Zn/Sn co-doped zinc-blende GaN (4.17% Zn and 4.17% Sn, as fractions of cation sites), fully relaxed Ga44Zn2Sn2N48 supercell, one special quasi-random structure
functional: HSE06 on r2SCAN+rVV10 geometries
remark: not checked against measurements
ΔE_v relative to wurtzite (anion alignment): 0.36 eV
CBM offset from the wurtzite phase with alignment at the anions: -0.22 eV

layered hexagonal (held flat) ZnO with Al on 8.33% of the cation sites and compensating vacancies on 4.17% of the cation sites, stress-free, one quasi-random Zn42Al4O48 cell
functional: HSE06 on r2SCAN+rVV10 geometries
remark: not checked against measurements
ΔE_v relative to wurtzite (anion alignment): -0.23 eV
CBM offset from the wurtzite phase with alignment at the anions: 0.07 eV

rs-GaN with 6.25 cation% Zn and 2.08 cation% W, fully relaxed Ga44Zn3WN48 supercell, one special quasi-random structure
functional: HSE06 on r2SCAN+rVV10 geometries
remark: not checked against measurements
ΔE_v relative to wurtzite (anion alignment): -0.09 eV
CBM offset from the wurtzite phase with alignment at the anions: -0.59 eV

Ca-Sn co-doped h-BN-like AlN (16.7% Ca, 16.7% Sn of cation sites), constrained to be planar, fully relaxed Al32Ca8Sn8N48 supercell, one special quasi-random structure
functional: HSE06 on r2SCAN+rVV10 geometries
remark: not checked against measurements
ΔE_v relative to wurtzite (anion alignment): 0.37 eV
CBM offset from the wurtzite phase with alignment at the anions: 0.30 eV

Zn-Sn co-doped h-BN-like GaN (25% Zn, 25% Sn of cation sites), constrained to be planar, fully relaxed Ga24Zn12Sn12N48 supercell, one special quasi-random structure
functional: HSE06 on r2SCAN+rVV10 geometries
remark: not checked against measurements
ΔE_v relative to wurtzite (anion alignment): 0.17 eV
CBM offset from the wurtzite phase with alignment at the anions: 0.05 eV

Li/Si co-doped zinc-blende AlN (4.17% Li and 8.33% Si, as fractions of cation sites), fully relaxed Al42Si4Li2N48 supercell, one special quasi-random structure
functional: HSE06 on r2SCAN+rVV10 geometries
remark: not checked against measurements
ΔE_v relative to wurtzite (anion alignment): 0.18 eV
CBM offset from the wurtzite phase with alignment at the anions: -1.41 eV

zinc blende AlN with B on 4.17% of the cation sites and Y on 4.17% of the cation sites, stress-free, one quasi-random Al44B2Y2N48 cell
functional: HSE06 on r2SCAN+rVV10 geometries
remark: not checked against measurements
ΔE_v relative to wurtzite (anion alignment): 0.15 eV
CBM offset from the wurtzite phase with alignment at the anions: -1.08 eV

rs-AlN with 16.7 cation% B and 16.7 cation% Lu, fully relaxed Al32B8Lu8N48 supercell, one special quasi-random structure
functional: HSE06 on r2SCAN+rVV10 geometries
remark: not checked against measurements
ΔE_v relative to wurtzite (anion alignment): -0.05 eV
CBM offset from the wurtzite phase with alignment at the anions: -0.34 eV